Ti4SbN2S [P-6m2], (11-20) surface, film thickness 7.9 Å by HSEsol -> theoretical band gap 0.00 eV